Computed values

Q: What does HSE give for KRb3Te2Br8I4 [Pm]?
A: The energy of formation is -1.07 eV per atom.

Q: What does WC give for Cd₄Te₃Se [Cm] (remark: doubtful: it includes the strain energy of another functional's geometry)?
A: The energy of formation is -0.40 eV per atom.

Task: estimate the MS-B86bl result for Pt₂Ni [I4₁/amd] (remark: doubtful: it includes the strain energy of another functional's geometry).
Answer: energy of formation -0.08 eV per atom

Q: What does GAM give for Ta₂S₃ [P2₁/m] (remark: doubtful: it includes the strain energy of another functional's geometry)?
A: The energy of formation is -0.50 eV per atom.

Task: estimate the DFT-LDA result for Sr₂YScAg₂S₂Se₄ [C2/m] (remark: doubtful: it includes the strain energy of another functional's geometry).
Answer: energy of formation -1.56 eV per atom

Q: What does MS1 give for an isolated sheet of WMoTe₄ [Cmm2] (1 layer) (remark: doubtful: it includes the strain energy of another functional's geometry)?
A: The energy of formation is -0.17 eV per atom.

Q: What does r²SCAN give for Ta₅Rh [Cmmm]?
A: The energy of formation is -0.21 eV per atom.

Q: What does HSE give for SnPb₅SeTe₂S₃ [Pm]?
A: The energy of formation is -0.46 eV per atom.

Task: estimate the r²SCAN result for Ba₂SrMg₃O₆ [C2].
Answer: energy of formation -2.82 eV per atom

Task: estimate the r²SCAN result for Ag₆CuPt₇ [Amm2].
Answer: energy of formation -0.04 eV per atom

Task: estimate the SevenNet-0 (machine-learned potential) result for an isolated sheet of Ni₅SiSe₂ [I4/mmm] (1 layer) (remark: doubtful: it includes the strain energy of another functional's geometry).
Answer: energy of formation -0.38 eV per atom

Task: estimate the HSE result for Ti₂InN [R3m] (remark: doubtful: it includes the strain energy of another functional's geometry).
Answer: energy of formation -1.13 eV per atom